compound & symmetry & system & method & refractive index at 1550 nm, if that lies below the direct gap with spin-orbit coupling & birefringence at 1550 nm, if that lies below the direct gap with spin-orbit coupling \\
\hline
Tl2PdCl4 & P4/mmm & gap: HSE06, wavelength: 1550, thickness: 500 & PBE with spin-orbit coupling, by independent particles and with the shift to HSE06's gap, at 1550 nm & 2.07 & 0.138 \\